LDA run on (10-11) Ti2Ni2Zn3 surface (R-3m), 10.7 Å slab finished: work function = 3.44 eV